When sodium trifluoroberyllate (NaBeF3) [I-4, tetragonal] is calculated with r2SCAN+rVV10, the net spin moment is 0.00 μB per atom. We ran DFT (r2SCAN) on HgNbO3 [I4_122, tetragonal] and found that its net spin moment is 0.00 μB per atom. When Cu2GaTi [Fm-3m, cubic] is calculated with r2SCAN+rVV10, the net spin moment is 0.00 μB per atom. When ClGaTe [P1, triclinic] is calculated with r2SCAN+D4, the net spin moment is 0.00 μB per atom. When BiCdO2I [I4mm] is calculated with rev-vdW-DF2, the net spin moment is 0.00 μB per atom. When lithium tetrafluoroaluminate (LiAlF4) [P2_1/c, monoclinic] is calculated with DFT (r2SCAN), the net spin moment is 0.00 μB per atom. When LiSrGaN2 [P2/m] is calculated with r2SCAN+rVV10, the net spin moment is 0.00 μB per atom. When BaCaO2 [R-3m] is calculated with r2SCANh, the net spin moment is 0.00 μB per atom. When AsCa2H [P4/nmm, tetragonal] is calculated with hybrid DFT (HSE06), the net spin moment is 0.00 μB per atom. We ran r2SCAN+rVV10 on AuNaSe [Pmma, orthorhombic] and found that its net spin moment is 0.00 μB per atom. We ran DFT (PBEsol) on BC7Ca [P-6m2, hexagonal] and found that its net spin moment is 0.00 μB per atom. We ran DFT (r2SCAN) on farringtonite trimagnesium phosphate and found that its net spin moment is 0.00 μB per atom. We ran DFT (r2SCAN) on CuMgO4V [Cmcm, orthorhombic] and found that its net spin moment is 0.00 μB per atom. We ran DFT (LDA) on ordered Mg0.5Zn0.5ThN2 [Pmc2_1, orthorhombic] and found that its net spin moment is 0.00 μB per atom. When ordered Na0.5Li0.5GaTe2 [I-4, tetragonal] is calculated with r2SCAN+rVV10, the net spin moment is 0.00 μB per atom. We ran DFT (PBEsol) on LiPdPtSc [F-43m, cubic] and found that its net spin moment is 0.00 μB per atom. When Cu3O8Sr3Y [I4mm, tetragonal] is calculated with DFT (r2SCAN), the net spin moment is 0.00 μB per atom. When C3GaN6Sc [P-6c2, hexagonal] is calculated with DFT (r2SCAN), the net spin moment is 0.00 μB per atom. When Mg2HgTe3 [P3m1] is calculated with r2SCAN+rVV10, the net spin moment is 0.00 μB per atom. When K2Se2Te [Immm, orthorhombic] is calculated with DFT (r2SCAN), the net spin moment is 0.00 μB per atom. We ran DFT (r2SCAN) on H4K4PdTe [C2/m, monoclinic] and found that its net spin moment is 0.00 μB per atom. When scandium tellurate (Sc2TeO6) [P-31m, trigonal] is calculated with DFT (r2SCAN), the net spin moment is 0.00 μB per atom. When Mg2SnSe4 [Pnma] is calculated with DFT (r2SCAN), the net spin moment is 0.00 μB per atom. When O6P2Zr [R-3, rhombohedral] is calculated with DFT (r2SCAN), the net spin moment is 0.00 μB per atom.